With TASK, we obtain for near-interface V_O in an Al₂O₃/SiO₂/Si(001) heterostructure (a-SiO₂, 2.2 Å from interface 3, the 2nd SiO₂/Al₂O₃ interface, 1 Al + 1 Si nearest neighbours) (remark: one site in one model; the same calculation in HSE06 missed its lab check) an effective correlation energy U (charge +1) of -1.10 eV.
Calculations on the first intermediate in the aqueous cleavage of the Si-O bond of Si(CF3)(OH)2-OSiH3 (a cluster model of a low-k film or a silane's monolayer) by HF2⁻ (3 further explicit waters, etchant at 1 mol/L, associative path; at this point: adduct) with B3LYP-D4/C-PCM yield a Si-O distance (bond to the leaving group) of 1.662 Å, a Si-F distance (new bond) of 1.750 Å and an angle between the new bond and the bond to the leaving group of 91 degrees.
Calculations on one impact of a neutral 25 eV Ne atom on pristine W(110) (impact along the surface normal, target point offset 0.1 Å from the highest W, initial lateral distances 0.10 Å to top W and 1.48 Å to subsurface W (2.1 Å deep), substrate temperature 0 K, depths referenced to the highest host atom, positive inward) with r2SCAN molecular dynamics (remark: one trajectory, not a mean) yield a distance from the projectile to its nearest atom (at 0.8 fs) of 3.77 Å, a distance from the projectile to its nearest atom (at 5 fs) of 3.12 Å, a distance from the projectile to its nearest atom (at 9.3 fs) of 2.47 Å, a distance from the projectile to its nearest atom (at 13.5 fs) of 1.83 Å, a distance from the projectile to its nearest atom (at 19.1 fs) of 1.30 Å and a distance from the projectile to its nearest atom (at 21.7 fs) of 1.50 Å.
With LAK on r2SCAN geometries, we obtain for an O atom (bonded to 1 In and 2 Zn at 1.88 to 2.07 Å) in amorphous In-Ga-Zn-O (In:Ga:Zn = 1:3:2) (undefected host, quenched structure no. 8) (remark: such values missed their lab check; a learned potential made the glass) a quadrupole coupling C_Q of ¹⁷O of 5.09 MHz.
Calculations on the short-circuited Ru/wz-AlN/Ru heterostructure with all layers (0001)-oriented (8 cation planes thick, hcp Ru strained to fit the film, abrupt single-domain model, with 2/3 N added for each outermost cation at its top interface, at the top electrode) with PBEsol with a finer k-mesh on r2SCAN+rVV10 geometries (remark: the same calculation in r2SCAN+rVV10 missed its lab check; includes any change in the interface's bonding) yield a change in the electron barrier on polarization switching (pointing away from the electrode minus toward it) of -1.15 eV.
With transition-state theory on HSE06-D3(BJ)//r2SCAN+rVV10, we obtain for the reaction CH3(g) + H* → CH4(g) (abstraction by a radical) at a surface N atom on H-covered AlN(0001̄) surface (three-quarter H coverage of the outermost atoms, 1.00 nm² cell) (remark: r2SCAN+rVV10 missed its lab check on barriers) a log10 of the rate of crossing the barrier in s⁻¹ (from the gas at 1 Torr, per free site, 1100 °C) of 3.4, a log10 of the rate of crossing the barrier in s⁻¹ (from the gas at 1 Torr, per free site, 1350 °C) of 3.7 and a log10 of the rate of crossing the barrier in s⁻¹ (from the gas at 1 Torr, per free site, 1600 °C) of 3.9.
Calculations on a freestanding 1.13-nm-thick (101)-oriented thin film of ditungsten nitride (W₂N) (space group I4₁/amd, #141) (18 atomic layers thick, W termination on both surfaces, each cut 0.94 Å above the underlying N/W plane) with r²SCAN (remark: magnetic here, unlike the bulk, perhaps spuriously; functionals differ widely on its moments) yield a density of states at the Fermi level of 0.448 states/(eV atom).
Calculations on an O atom (neighbours Ga at 1.91 Å (which has 4 O), Zn at 1.92 Å (4 O), Zn at 1.98 Å (4 O), Zn at 2.17 Å (4 O); 3.84 Å from the defect) at an O vacancy (charge 0; the missing O was bonded to 2 Ga and 1 Zn; nearest metals Ga at 1.5 Å, Ga at 1.7 Å, Ga at 3.5 Å, Ga at 3.6 Å and Zn at 3.6 Å) in Ga-Zn-O in the amorphous phase (Ga:Zn at. ratio 1:1) with r2SCAN with a full core hole (remark: such values missed their lab check; a learned potential made the glass; includes a lasting rearrangement of the glass) yield a shift of the onset of the O K-edge absorption (relative to the same atom without the defect) of 0.60 eV and a shift of the centroid of the O K-edge absorption (relative to the same atom without the defect) of -0.02 eV.
Calculations on a single P atom adsorbed on Ir(100) with r2SCAN+rVV10 yield a distance to the nearest Ir atom (at its lowest site) of 2.37 Å, a height above the clean surface's outermost atom (at its lowest site) of 1.42 Å, a Bader charge (at its lowest site) of 0.08 e and a magnitude of its Hirshfeld spin moment (at its lowest site) of 0.00 μB.
Calculations on hydrolysis of the Ge–O bond of Ge(OH)₃-OSiH₃ (a cluster model of SiGe oxide) in aqueous solution (no extra explicit H2O, [etchant] = 1 M, alternative associative pathway, not the lowest found) with ωB97M-V/C-PCM//B3LYP-D4 (remark: this method missed its lab check) yield a Gibbs energy barrier at 25 °C (largest rise from the reactants or any minimum reached first) of 104.0 kJ/mol.
Calculations on an F atom (bonded to 2 Hf of the surface) of reacted ClF3 (split into ClF (with no bond to the surface) and 2 × F (on Hf)) on amorphous HfO₂ with a surface OH density of 6.7 nm⁻² (adsorbate coverage of 0.84 per nm²) with HSE06 ΔSCF on r2SCAN+rVV10 geometries (remark: not checked against measurements; one small patch, and a learned potential made the glass; other products may be lower) yield a core-level F 1s binding-energy shift (relative to F bonded to Cl in gaseous ClF3, a mean over 3 such atoms) of -4.27 eV.
Calculations on an O atom (bonded to 4 In; 3.08 Å from the defect) at interstitial H (charge +1; as a hydroxyl; nearest metals In at 2.4 Å, In at 2.6 Å, In at 2.7 Å, In at 2.8 Å and In at 3.1 Å) in amorphous In-Ga-Zn oxide (In:Ga:Zn = 10:1:1) with r²SCAN (remark: not checked against measurements; a learned potential made the glass; without the cell's charged background, about 0.2 eV higher per unit of positive charge; with the core hole its sign may differ) yield an initial-state O 1s binding-energy shift (relative to its element's mean in the defect-free film) of 0.34 eV and an initial-state O 1s binding-energy shift (relative to the same atom without the defect) of 0.13 eV.
Calculations on a Cl atom (bonded to Hf; one of 2 alike) of intact adsorbed HfCl4 on GaN(101̄0) fully covered with Ga-NH₂ and N-H groups (one NH₂ per top Ga, one H per top N) (adsorbate coverage of 1.01 per nm²) with PBEsol ΔSCF on r2SCAN+rVV10 geometries (remark: its lab check passed, but had no case like this) yield a core-level Cl 2p3/2 binding energy (from the vacuum level of the adsorbate-free surface, calibrated to one measured line) of 202.54 eV.
With PBEsol ΔSCF on r2SCAN+rVV10 geometries, we obtain for an N atom (in C4H12HfN2; bonded to 2 C and Hf; accepting an H bond from O) of the adsorbed product of the step O-H* + O-Hf(NMe2)3* → (O)2Hf(NMe2)2* + HNMe2 (earlier: Hf(NMe2)4 binds at O-H and loses NMe2 as HNMe2) on monoclinic ZrO₂(1̄11) hydroxylated to 4.5 bridged OH groups/nm² (adsorbate coverage of 0.75 per nm²) (remark: its lab check passed, but had no case like this; the product may have lower forms) a core-level N 1s binding energy (from the vacuum level of the adsorbate-free surface, calibrated to one measured line) of 402.56 eV.
With B3LYP-D4/C-PCM with no outer waters, we obtain for the aqueous species Ta(C₂H₄O₂)(OH)₄⁻ (distorted octahedral, singlet, ligand bound by 2 alcohol O; ligand, in any protonation state: ethylene glycol) a highest harmonic wavenumber of 3827 cm-1.
Calculations on the Ti_Hf-Hᵢ associate in HZO (HfZrO₄) (space group Pc, #7) (polar orthorhombic phase, Hf and Zr in alternate (001) planes, charge 0, spin 1/2, about C1 symmetry, nucleus: O with 1 Ti at 2.08 Å, 2 Zr at 2.13 to 2.24 Å and 1 Hf at 2.21 Å, 2.08 Å from the atom with the most spin) with HSE yield an isotropic ¹⁷O hyperfine coupling a of 2.74 MHz, an axial ¹⁷O hyperfine coupling b (A∥ = a + 2b) of -2.31 MHz, a quadrupole coupling eQVzz/h of ¹⁷O of -0.90 MHz, a field-gradient asymmetry η of 0.24, a net spin on the atom (in its Voronoi cell) of 0.017 electrons and a net p spin on the atom (in its PAW sphere) of 0.002 electrons.
Calculations on RuCp2 adsorbed on α-quartz SiO2(10-10) with 7.6 vicinal silanols per nm² (molecular adsorption, coverage 0.76 nm⁻²) with r2SCAN+rVV10 yield a shortest nonbonded distance from adsorbate Ru to surface H of 2.57 Å and a largest change in Ru-C bond length on adsorption of 0.030 Å.
Calculations on the F_O-V_Ge associate in alpha-quartz germanium dioxide (charge -3, atom: Ge with 1 F at 1.72 Å and 3 O at 1.74 to 1.75 Å, 1.7 Å from the defect) with HSE06 ΔSCF on r2SCAN geometries (remark: such values missed their lab check; an unsure alignment) yield a core-level Ge 2p binding-energy shift (relative to the perfect crystal) of -0.85 eV.
With r²SCAN, we obtain for an O atom (bonded to 3 Ga; 2.82 Å from the defect) at an O vacancy holding one H (charge -1; as H on metal; the missing O was bonded to 3 Ga; nearest metals Ga at 1.6 Å, In at 2.2 Å, Ga at 2.3 Å, Ga at 2.9 Å and Ga at 3.4 Å) in In-Ga-O in the amorphous phase (In:Ga at. ratio 1:2) (remark: not checked against measurements; a learned potential made the glass; metals trap two of the electrons, and in HSE06 such forms are almost never as stable as charge +1; without the cell's charged background, about 0.2 eV higher per unit of positive charge; with the core hole its sign may differ) an initial-state O 1s binding-energy shift (relative to its element's mean in the defect-free film) of 0.29 eV and an initial-state O 1s binding-energy shift (relative to the same atom without the defect) of 0.11 eV.
Calculations on the combined attack of HF and H₃O⁺ on an InCl₂(H₂O)-NHIn(OH)₂(H₂O) cluster representing InN with In–N bond rupture in aqueous medium (3 more waters included explicitly, 1 mol dm⁻³ etchant with its components already associated, metal first takes up the new ligand) with LC-ωPBE-D3(BJ)/SMD//B3LYP-D4 (remark: this method missed its lab check; includes the metal's uptake of water; the metal may hold too few waters; forms with a further bridge, which can be much lower, were left out) yield a Gibbs energy of the reactant complex relative to the separated reactants (25 °C) of -89.4 kJ/mol, a Gibbs energy of the first transition state relative to the separated reactants (In-F forms, 25 °C) of -72.4 kJ/mol, a Gibbs energy of the intermediate relative to the separated reactants (with the bond whole and a new group other than water on the metal, 25 °C) of -91.3 kJ/mol and a Gibbs energy of the second transition state relative to the separated reactants (In-N breaks and H transfer, 25 °C) of -23.1 kJ/mol.
Calculations on an As dangling bond (backed by one As, one Ga and one In) near the interface of Al2O3 on As-terminated In0.5Ga0.5As(001) (1.4 Å into the In0.5Ga0.5As from interface 2, the lower As-terminated (001) face of In0.5Ga0.5As against Al2O3, total charge 0, reaction: As-F + H2O → As-OH + HF) with r²SCAN (remark: one path at one site in one model; the end was held apart, and is no minimum; the top is that of another move than the named bonds'; more than one step, with one saddle converged; the path dips below its end; the end differs between HSE06 and r2SCAN; only H's modes are counted, with one too many at the saddle; not checked against measurements) yield a zero-point correction to the forward barrier (with hydrogen) of -0.009 eV, a zero-point correction to the forward barrier (with deuterium) of -0.007 eV, a zero-point correction to the reverse barrier (with hydrogen) of 0.046 eV, a zero-point correction to the reverse barrier (with deuterium) of 0.033 eV, a zero-point correction to the reaction energy (with hydrogen) of -0.056 eV and a zero-point correction to the reaction energy (with deuterium) of -0.039 eV.
Calculations on the dissociation of adsorbed CH₃CCH into adsorbed CH₃CC and H on the Si/Ti-terminated Ti₅Si₃(0001) surface with harmonic transition-state theory on r2SCAN+rVV10//rev-vdW-DF2 (remark: the same calculation in rev-vdW-DF2 missed its lab check on barriers; run without spin, with rev-vdW-DF2's change with spin added; the program warned about an electronic state) yield a log10 of the forward rate constant in s⁻¹ (200 °C) of 2.1, a log10 of the forward rate constant in s⁻¹ (300 °C) of 4.3, a log10 of the forward rate constant in s⁻¹ (400 °C) of 5.7, a log10 of the backward rate constant in s⁻¹ (300 °C, per site at unit coverages) of -2.2 and a log10 of the reaction probability per collision from the gas (300 °C) of 0.0.
Calculations on the point defect Cᵢ in vanadium disilicide (VSi₂) (space group P6₂22, #180) (P_CH₄ = P_H₂ = 1 bar, solid solution only, compounds not considered) with PBEsol on rescaled r2SCAN geometries (remark: not checked against measurements) yield a log10 of the solubility in C atoms per host atom (100 °C) of -44.4, a log10 of the solubility in C atoms per host atom (400 °C) of -22.5 and a log10 of the solubility in C atoms per host atom (800 °C) of -12.1.
With LC-ωPBE-D3(BJ)/SMD//B3LYP-D4, we obtain for Ge–Ge bond oxidation in GeH(GeH₃)₂-GeH₃ (a germanium cluster model) by H₂O₂ in aqueous solution (concerted oxidation with 3 additional explicit waters, etchant concentration 1 mol L⁻¹) (remark: this method missed its lab check; ωB97M-V's barriers for Ge and SiGe are far above those from measured etch rates) a log10 of the Eyring rate per bond in s⁻¹ (25 °C, 1 mol/L of etchant) of -22.2.
Calculations on the reaction Ru(C6H6)(chd)* → Ru(cyclo[CCHCHCHCHCH])(chd)* + H* on Al-terminated RuAl(100) precovered with 22.3 Ru per nm² (1.61 nm² cell, chd: 1,3-cyclohexadiene) with rev-vdW-DF2 (remark: the barrier may be far too high, as the path may not begin at the reactant's lowest pose; the program warned about an electronic state; the search may have missed a lower arrangement of the layer; a lower path, on which other bonds change too, may exist; the barrier may be too low, as DFT didn't follow the whole path) yield a C-H distance in the transition state (breaking bond) of 1.55 Å, a magnitude of the transition state's imaginary frequency (rigid slab) of 760 cm-1, a net Bader charge on the adsorbate in the transition state of -0.70 e and a zero-point correction to the forward barrier of -0.06 eV.
Calculations on interstitial H (charge 0; as a hydroxyl; nearest metals Ga at 2.4 Å, Zn at 2.5 Å, Ga at 2.6 Å, Zn at 2.7 Å and Zn at 2.8 Å) in Ga-Zn-O in the amorphous phase (Ga:Zn at. ratio 1:2) with HSE (remark: not checked against measurements; a learned potential made the glass) yield an energy relative to the mean of the two neighbouring charge states (positive if this form is never stable, counting only the hydride at -1) of 1.03 eV.
Calculations on HfC (space group Fm-3m) (in shear on (111) along [11-2], other stresses relaxed) with GGA-PBEsol (remark: the same calculation in r2SCAN missed its lab check; in r2SCAN an instability sets in before the peak) yield an ideal shear strength (first peak of the true stress) of 56.4 GPa.
Calculations on aluminum substituting for indium together with added fluorine near the amorphous HfO₂/amorphous In₂O₃ interface (d_int = 0.3 Å (in a-In₂O₃, from interface #1)) with HISS (remark: one site in one model; the glass itself may hold the carrier; the passivant doesn't stay bonded at the defect; includes a wider rearrangement of the stack; involves a charge at which the stack's own anions bond to each other; its depth differs with its charge; the same calculation in HSE06 missed its lab check) yield a transition level above valence band of amorphous In2O3 (+1/0) of 0.95 eV.
Calculations on the reaction HI* → H* + I* on Ru(0001) precovered with 1.9 (Cp) per nm² (surface cell area 1.59 nm²) with harmonic transition-state theory on optB88-vdW//rev-vdW-DF2 (remark: the same calculation in rev-vdW-DF2 missed its lab check on clean surfaces' barriers) yield a log10 of the forward rate constant in s⁻¹ (200 °C) of 10.7, a log10 of the forward rate constant in s⁻¹ (300 °C) of 11.0, a log10 of the forward rate constant in s⁻¹ (400 °C) of 11.3 and a log10 of the backward rate constant in s⁻¹ (300 °C, per site at unit coverages) of -7.8.
With HSE, we obtain for the Al_In-N_O associate in bixbyite indium oxide (charge +2, spin 1/2, on the In site with 6 O at a mean 2.19 Å, about C1 symmetry, nucleus: In with 5 O at 2.10 to 2.17 Å, 3.04 Å from the atom with the most spin) (remark: the isotropic part lacks core polarization) a principal ¹¹⁵In hyperfine value (smallest in size) of -12.7 MHz, a principal ¹¹⁵In hyperfine value (middle in size) of -24.4 MHz and a principal ¹¹⁵In hyperfine value (largest in size) of -25.5 MHz.
With PBEsol on HSE06 geometries, we obtain for an O vacancy with added 2 H (charge +4; 2.4 Å into the amorphous Al2O3 from the interface; nearest its centre are H at 0.7 Å, O at 1.1 Å and Al at 2.0 Å) in a stack of bilayer of a-Al₂O₃ on top of a-SiO₂ (remark: atoms' shifts narrowly missed their lab check; one small model of the interface; includes a wider rearrangement of the stack; an unsure alignment; atoms move off their sites; the passivant doesn't stay bonded at the defect) an initial-state O 1s binding-energy shift caused by the defect (one atom 1.1 Å from the defect's centre) of 3.12 eV, an initial-state Al 2p binding-energy shift caused by the defect (one atom 2.0 Å from the defect's centre) of 2.21 eV, an initial-state O 1s binding-energy shift caused by the defect (one atom 2.2 Å from the defect's centre) of 1.15 eV, an initial-state O 1s binding-energy shift caused by the defect (one atom 2.8 Å from the defect's centre) of 0.69 eV, an initial-state O 1s binding-energy shift caused by the defect (one atom 2.9 Å from the defect's centre, the lower in value of 2 sorts there) of 1.33 eV and an initial-state O 1s binding-energy shift caused by the defect (one atom 2.9 Å from the defect's centre, the higher in value of 2 sorts there) of 1.81 eV.
Calculations on one Cs atom on free-standing single-layer h-BN with an SW (55-77) defect (at the site where it settles coming from above, 72 atoms per repeat unit of the sheet) with r2SCAN+rVV10 (remark: the atom heals the defect) yield a highest filled level relative to the vacuum (on the atom's side) of -2.33 eV and a lowest empty level relative to the vacuum (on the atom's side) of -1.59 eV.